{"formula": "wet-chemical oxidation of the Si-H bond in a Si(SiH3)F2-H cluster representing silicon by aqueous HO2⁻", "case": "3 further explicit waters, etchant at 1 mol/L, multistep oxidation", "xc": "LC-ωPBE-D3(BJ)/SMD//B3LYP-D4", "remark": "this method missed its lab check", "decadic logarithm of the Eyring–Polanyi rate per bond in s⁻¹ at 25 °C with etchant at 1 mol dm⁻³": -3.5}
{"formula": "Si–O scission in SiF3–OAl(OH)3⁻ by H3PO4 in aqueous solution (cluster model for Al-bearing silicate)", "case": "3 further explicit waters, etchant at 1 mol/L, associative path", "xc": "PBE0-D3(BJ)/SMD//B3LYP-D4", "remark": "this method missed its lab check; the change with temperature is unreliable; the metal has fewer neighbors than in many solids, so may react far more easily than its film; the metal may hold too few waters; forms with a further bridge, which can be much lower, were left out", "decadic logarithm of the Eyring–Polanyi rate per bond in s⁻¹ at 80 °C with etchant at 1 mol dm⁻³": 5.6, "decadic logarithm of the Eyring–Polanyi rate per bond in s⁻¹ at 160 °C with etchant at 1 mol dm⁻³": 5.3}
{"formula": "aqueous cleavage of the P-O bond of PO(OH)2-OPO(OH)2 (a cluster model of phosphosilicate glass) by F⁻", "case": "3 further explicit waters, etchant at 1 mol/L, associative path", "xc": "r²SCAN-D4/SMD//B3LYP-D4", "remark": "this method missed its lab check", "decadic logarithm of the Eyring–Polanyi rate per bond in s⁻¹ at 25 °C with etchant at 1 mol dm⁻³": -3.2}
{"formula": "aqueous reaction of the OH⁻ ion with HfF3-NHHf(OH)3 (a model cluster for the oxidised surface of hafnium nitride) that breaks the Hf–N bond", "case": "3 further explicit waters, etchant at 1 mol/L, hydrolysis", "xc": "LC-ωPBE-D3(BJ)/SMD//B3LYP-D4", "remark": "this method missed its lab check; the change with temperature is unreliable; the metal has fewer neighbors than in many solids, so may react far more easily than its film; the metal may hold too few waters; ωB97M-V's barriers on metals are below measured ones; forms with a further bridge, which can be much lower, were left out", "decadic logarithm of the Eyring–Polanyi rate per bond in s⁻¹ at 80 °C with etchant at 1 mol dm⁻³": -0.7}
{"formula": "aqueous Si(OH)2F-OSi(OH)3 + HF2⁻ reaction (Si–O cleavage, SiO2 cluster model)", "case": "2 further explicit waters, etchant at 1 mol/L, associative path", "xc": "PBE0-D3(BJ)/SMD//B3LYP-D4", "remark": "this method missed its lab check; the change with temperature is unreliable", "decadic logarithm of the Eyring–Polanyi rate per bond in s⁻¹ at 80 °C with etchant at 1 mol dm⁻³": 5.7}
{"formula": "aqueous cleavage of the Ge-O bond of Ge(GeH3)2(OH)-OGeH3 (a cluster model of germanium's native oxide) by water", "case": "3 further explicit waters, in pure water, direct path with no adduct", "xc": "ωB97M-V/C-PCM//B3LYP-D4", "remark": "this method missed its lab check; the change with temperature is unreliable", "per-bond log10 TST rate (rate in s⁻¹) in water alone at T = 80 °C": -3.1, "per-bond log10 TST rate (rate in s⁻¹) in water alone at T = 160 °C": -2.0}
{"formula": "aqueous cleavage of the Si-O bond of SiH2(SiH3)-OH (a cluster model of silicon) by F⁻", "case": "3 further explicit waters, etchant at 1 mol/L, associative path", "xc": "ωB97M-V/C-PCM//B3LYP-D4", "remark": "this method missed its lab check; the change with temperature is unreliable; rough, as its top isn't a saddle", "decadic logarithm of the Eyring–Polanyi rate per bond in s⁻¹ at 80 °C with etchant at 1 mol dm⁻³": -2.3}
{"formula": "aqueous-phase silicon–carbon bond oxidation of Si(OH)2F-CH3 (a model cluster for a low-dielectric-constant organosilicate) with H2O2 as the oxidant", "case": "3 further explicit waters, etchant at 1 mol/L, multistep oxidation", "xc": "PBE0-D3(BJ)/SMD//B3LYP-D4", "remark": "this method missed its lab check; the change with temperature is unreliable", "decadic logarithm of the Eyring–Polanyi rate per bond in s⁻¹ at 80 °C with etchant at 1 mol dm⁻³": -9.7}
{"formula": "oxidation of the Si–H bond in the silicon cluster model Si(SiH3)2(OH)–H by aqueous H2SO5", "case": "3 further explicit waters, etchant at 1 mol/L, its parts already together, multistep oxidation", "xc": "PBE0-D3(BJ)/SMD//B3LYP-D4", "remark": "this method missed its lab check; the change with temperature is unreliable", "decadic logarithm of the Eyring–Polanyi rate per bond in s⁻¹ at 80 °C with the pre-formed etchant complex at 1 mol dm⁻³": -4.0, "decadic logarithm of the Eyring–Polanyi rate per bond in s⁻¹ at 130 °C with the pre-formed etchant complex at 1 mol dm⁻³": -3.0}
{"formula": "aqueous cleavage of the Si-O bond of Si(CH2NH2)(OH)2-OSiH3 (a cluster model of a low-k film or a silane's monolayer) by F⁻", "case": "3 further explicit waters, etchant at 1 mol/L, associative path", "xc": "ωB97M-V/C-PCM//B3LYP-D4", "remark": "this method missed its lab check; the change with temperature is unreliable", "decadic logarithm of the Eyring–Polanyi rate per bond in s⁻¹ at 80 °C with etchant at 1 mol dm⁻³": 3.0}
{"formula": "hydrolysis of the Si–H bond of the silicon cluster model SiH(SiH3)2-H in water", "case": "6 further explicit waters, in pure water, associative path", "xc": "PBE0-D3(BJ)/SMD//B3LYP-D4", "remark": "this method missed its lab check; the change with temperature is unreliable", "per-bond log10 TST rate (rate in s⁻¹) in water alone at T = 80 °C": -3.3, "per-bond log10 TST rate (rate in s⁻¹) in water alone at T = 160 °C": -1.9}
{"formula": "aqueous cleavage of the Si-As bond of SiF3-AsH2 (a cluster model of arsenic-doped silicon) by water", "case": "3 further explicit waters, in pure water, associative path", "xc": "r²SCAN-D4/SMD//B3LYP-D4", "remark": "this method missed its lab check; the change with temperature is unreliable", "per-bond log10 TST rate (rate in s⁻¹) in water alone at T = 80 °C": 6.1, "per-bond log10 TST rate (rate in s⁻¹) in water alone at T = 160 °C": 5.8}
{"formula": "hydrolysis of the Ge-Ge bond in Ge(GeH3)(OH)2-GeH3 (a cluster model of germanium) in aqueous solution", "case": "6 further explicit waters, in pure water, direct path with no adduct", "xc": "ωB97M-V/C-PCM//B3LYP-D4", "remark": "this method missed its lab check; the change with temperature is unreliable; ωB97M-V's barriers for Ge and SiGe are far above those from measured etch rates", "per-bond log10 TST rate (rate in s⁻¹) in water alone at T = 80 °C": -8.3, "per-bond log10 TST rate (rate in s⁻¹) in water alone at T = 160 °C": -6.3}
{"formula": "aqueous cleavage of the Si-O bond of Si(OSi(OH)3)F2-OSi(OH)3 (a cluster model of SiO2) by HF2⁻", "case": "3 further explicit waters, etchant at 1 mol/L, associative path", "xc": "r²SCAN-D4/SMD//B3LYP-D4", "remark": "this method missed its lab check; the change with temperature is unreliable", "decadic logarithm of the Eyring–Polanyi rate per bond in s⁻¹ at 80 °C with etchant at 1 mol dm⁻³": 9.1}
{"formula": "Nb–N bond cleavage in NbO(OH)2-NHNbO(OH)2 (a cluster model of an oxidized niobium nitride surface) by HF in aqueous solution", "case": "3 further explicit waters, etchant at 1 mol/L, a path on which the metal first binds the new group", "xc": "r²SCAN-D4/SMD//B3LYP-D4", "remark": "this method missed its lab check; the change with temperature is unreliable; the metal has fewer neighbors than in many solids, so may react far more easily than its film; the metal may hold too few waters; ωB97M-V's barriers on metals are below measured ones; forms with a further bridge, which can be much lower, were left out", "decadic logarithm of the Eyring–Polanyi rate per bond in s⁻¹ at 80 °C with etchant at 1 mol dm⁻³": 8.8}
{"formula": "the aqueous oxidation of the In-P bond of In(OH)2(H2O)-PH2 (a cluster model of InP) by H2O2", "case": "6 further explicit waters, etchant at 1 mol/L, multistep oxidation", "xc": "ωB97M-V/C-PCM//B3LYP-D4", "remark": "this method missed its lab check; the change with temperature is unreliable; probably too high, as this functional overestimates saddles with a long O-O bond; the metal has fewer neighbors than in many solids, so may react far more easily than its film; the metal may hold too few waters; ωB97M-V's barriers on metals are below measured ones", "decadic logarithm of the Eyring–Polanyi rate per bond in s⁻¹ at 80 °C with etchant at 1 mol dm⁻³": -6.2}
{"formula": "Ge–Sn bond oxidation by peracetic acid in water (GeH2(OH)–SnH3 cluster model of GeSn)", "case": "3 further explicit waters, etchant at 1 mol/L, one-step oxidation", "xc": "PBE0-D3(BJ)/SMD//B3LYP-D4", "remark": "this method missed its lab check; the change with temperature is unreliable; another saddle is lower in this method", "decadic logarithm of the Eyring–Polanyi rate per bond in s⁻¹ at 80 °C with etchant at 1 mol dm⁻³": -4.3}
{"formula": "neutral In–O bond hydrolysis in InCl2(H2O)–OIn(OH)2(H2O) (In2O3 cluster model) in water", "case": "3 further explicit waters, in pure water, hydrolysis", "xc": "ωB97M-V/C-PCM//B3LYP-D4", "remark": "this method missed its lab check; the change with temperature is unreliable; the metal has fewer neighbors than in many solids, so may react far more easily than its film; the metal may hold too few waters; ωB97M-V's barriers on metals are below measured ones; forms with a further bridge, which can be much lower, were left out", "per-bond log10 TST rate (rate in s⁻¹) in water alone at T = 80 °C": 7.5, "per-bond log10 TST rate (rate in s⁻¹) in water alone at T = 160 °C": 8.6}
{"formula": "Si-H bond cleavage in SiH(SiH3)2-H (Si cluster model) by aqueous HF", "case": "no further explicit waters, etchant at 1 mol/L, direct path with no adduct", "xc": "PBE0-D3(BJ)/SMD//B3LYP-D4", "remark": "this method missed its lab check; the change with temperature is unreliable", "decadic logarithm of the Eyring–Polanyi rate per bond in s⁻¹ at 80 °C with etchant at 1 mol dm⁻³": -13.0}
{"formula": "H2O2/F⁻ oxidation of the Ge-H bond in the SiGe cluster model Ge(SiH3)3-H, in water", "case": "3 further explicit waters, etchant at 1 mol/L, its parts already together, one-step oxidation", "xc": "r²SCAN-D4/SMD//B3LYP-D4", "remark": "this method missed its lab check; the change with temperature is unreliable; B3LYP-D4 and ωB97M-V disagree, so the saddle may be misplaced; ωB97M-V's barriers for Ge and SiGe are far above those from measured etch rates", "decadic logarithm of the Eyring–Polanyi rate per bond in s⁻¹ at 80 °C with the pre-formed etchant complex at 1 mol dm⁻³": -1.2}
{"formula": "HF-induced splitting of the Si–N bond in a water-solvated silicon nitride cluster (Si(OH)3-NHSiH3)", "case": "6 further explicit waters, etchant at 1 mol/L, associative path", "xc": "LC-ωPBE-D3(BJ)/SMD//B3LYP-D4", "remark": "this method missed its lab check; the change with temperature is unreliable; ωB97M-V's Si-N barriers are far below those from measured etch rates", "decadic logarithm of the Eyring–Polanyi rate per bond in s⁻¹ at 80 °C with etchant at 1 mol dm⁻³": 3.3}
{"formula": "H3O⁺-assisted cleavage of the Si–N bond of Si(NH2)2(OH)-NH2 (a Si3N4 model cluster) by H3PO4 in water", "case": "3 further explicit waters, etchant at 1 mol/L, its parts already together, associative path", "xc": "ωB97M-V/C-PCM//B3LYP-D4", "remark": "this method missed its lab check; the change with temperature is unreliable; ωB97M-V's Si-N barriers are far below those from measured etch rates", "decadic logarithm of the Eyring–Polanyi rate per bond in s⁻¹ at 80 °C with the pre-formed etchant complex at 1 mol dm⁻³": 6.5, "decadic logarithm of the Eyring–Polanyi rate per bond in s⁻¹ at 160 °C with the pre-formed etchant complex at 1 mol dm⁻³": 7.6}
{"formula": "aqueous cleavage of the Si-Si bond of SiF3-SiH2CH3 (a cluster model of carbon-doped silicon) by water", "case": "3 further explicit waters, in pure water, associative path", "xc": "DLPNO-CCSD(T)/CBS//B3LYP-D4 plus ωB97M-V/SMD solvation", "remark": "this method missed its lab check; the change with temperature is unreliable; a lower path may exist", "per-bond log10 TST rate (rate in s⁻¹) in water alone at T = 80 °C": -10.1, "per-bond log10 TST rate (rate in s⁻¹) in water alone at T = 160 °C": -7.5}
{"formula": "aqueous In(OH)2(H2O)-PH2 + OH⁻ reaction (In–P cleavage, InP cluster model)", "case": "2 further explicit waters, etchant at 1 mol/L, hydrolysis", "xc": "PBE0-D3(BJ)/SMD//B3LYP-D4", "remark": "this method missed its lab check; the change with temperature is unreliable; the metal has fewer neighbors than in many solids, so may react far more easily than its film; the metal may hold too few waters; ωB97M-V's barriers on metals are below measured ones", "decadic logarithm of the Eyring–Polanyi rate per bond in s⁻¹ at 80 °C with etchant at 1 mol dm⁻³": -3.9}